First-principles data

Task: estimate the DFT-PBEsol result for hexagonal CmCl3(10-10) (space group P63/m) (thickness t = 6.4 Å).
Answer: surface formation energy 0.13 J m⁻²

Q: What does SOGGA give for a (001)-cut slab of LiCaAs (≈8 Å thick, Ca → Cd substitution at the outermost Ca sites)?
A: The electron affinity is 3.08 eV.

Q: What does r²SCAN+D3(BJ) give for a neutral niobium-site vacancy (site 3 of 3) in hexagonal ordered NbS0.5Se1.5 (space group P-6m2) (36-atom supercell) (remark: doubtful: the cells may differ in a second way, such as a distortion that only some of them made, so their differences needn't come from the stated change)?
A: The density of electronic states g(E) within roughly 0.4 eV on either side of the Fermi level is 0.711 states/eV per atom.

Q: What does r²SCAN+D3(BJ)-ATM give for trigonal CaZrTeO6 (space group P312)?
A: The computed widest band gap in the vicinity of the Fermi level is 3.461 eV and the computed HOMO-LUMO gap is 3.461 eV.

Task: estimate the HISS result for orthorhombic GaAl2As3(100) (space group Pmn21) (thickness t = 8.0 Å).
Answer: ionization potential 6.00 eV

Q: What does r²SCAN+D4 give for orthorhombic ordered CdSe0.4Te0.6(100) (space group Imm2) (thickness t = 9.0 Å)?
A: The ionization potential is 5.70 eV.

Q: What does DFT-HSE06 give for an aluminum dopant on an indium site (next to 4 P) in monoclinic ordered In0.5Ga0.5P0.75As0.25 (space group Cm) (sublattice concentration 1/8) (remark: doubtful: it includes the strain energy of another functional's geometry)?
A: The substitutional energy is -0.79 eV.

Q: What does DFT-HSE06 give for the (010) surface of AgAl3 (space group Pmmn) (8.0 Å film)?
A: The work function is 4.35 eV.

Task: estimate the DFT-r2SCAN result for orthorhombic RuNi3Pt2 (space group Amm2).
Answer: magnetic moment per atom 0.71 Bohr magnetons per atom

Task: estimate the DFT-r2SCAN result for Y3Pd3ZnCd2 (space group Amm2).
Answer: formation enthalpy -0.75 eV per atom

Task: estimate the PET-OMat-S (machine-learned potential) result for the (10-10) surface of Li3SmBi2 (space group P-3m1) (4.1 Å film).
Answer: surface formation energy 0.75 J m⁻²

Q: What does r²SCAN+D3(BJ) give for a sheet of PtTe2 (space group P63mc) (4 layers)?
A: The density of electronic states g(E) within roughly 0.2 eV on either side of the Fermi level is 0.270 states/eV per atom.

Q: What does DFT-PBEsol give for a neutral arsenic-site vacancy (site 1 of 2) in rhombohedral Y8GeAs4S3 (space group R-3m) (pure-element reservoirs, 32-atom supercell)?
A: The E_form is 3.56 eV.

Task: estimate the DFT-PBEsol result for a neutral niobium-site vacancy (8-fold site) in orthorhombic Ti4Nb3Pd (space group Pmmm) (pure-element reservoirs, 32-atom supercell).
Answer: E_form 1.73 eV

Q: What does DFT-r2SCAN give for an aluminum dopant on a silicon site (site 2 of 4) in orthorhombic ordered Ge0.6Si0.4 (space group Imm2) (sublattice concentration 1/20)?
A: The lattice constant a is 3.945 Å, the unit cell dimension b is 3.949 Å, the cell length c is 27.89 Å, the average distance from the dopant site to its 4 nearest neighbors is 2.448 Å and the ΔV_atom/V_atom is 0.480 %.

Task: estimate the TM result for monoclinic ordered La2Br2.5Cl0.5(010) (space group C2/m) (thickness t = 6.0 Å).
Answer: density of electronic states g(E) within roughly 0.2 eV on either side of the Fermi level 0.755 states/eV per atom

Q: What does PBEsol+DMFT give for orthorhombic Cr4N(010) (space group Fdd2) (thickness t = 4.6 Å)?
A: The computed electronic band gap is 0.00 eV.

Task: estimate the DFT-PBEsol result for a neutral Si vacancy (10-fold site) in ZrNi3Ge2Si2 (space group Pm) (32-atom cell) (remark: doubtful: a label or description may not fit the structure that was computed).
Answer: avg. 1NN radial relaxation around the defect (+ outward, − inward) -0.217 Å

Q: What does HSE06+D3 give for triclinic Li4H16AsP3C4O12 (space group P1)?
A: The computed electronic band gap is 7.14 eV.

Task: estimate the DFT-PBEsol result for rhombohedral V3Cr3Ge2 (space group R32).
Answer: density of electronic states g(E) within roughly 0.4 eV on either side of the Fermi level 0.592 states/eV per atom

Q: What does DFT-PBEsol give for monoclinic Sr2ZnNAs(100) (space group P21/m) (thickness t = 13.0 Å)?
A: The electron affinity is 1.76 eV.

Q: What does r²SCAN+D3(BJ) give for a lead dopant on a gallium site in monoclinic In2GaSe3 (space group C2/m) (sublattice concentration 1/6)?
A: The lattice constant a is 11.49 Å, the unit cell dimension b is 4.015 Å, the cell length c is 14.38 Å, the average distance from the dopant site to its 4 nearest neighbors is 2.864 Å and the ΔV_atom/V_atom is -0.087 %.

Task: estimate the DFT-HSE06 result for orthorhombic Sc4BiTeS2 (space group Pmmm) (remark: doubtful: it includes the strain energy of another functional's geometry).
Answer: formation enthalpy -1.32 eV per atom

Q: What does rVV10 give for monoclinic TiNbSi4(001) (space group C2/m) (thickness t = 14.3 Å)?
A: The computed electronic band gap is 0.00 eV.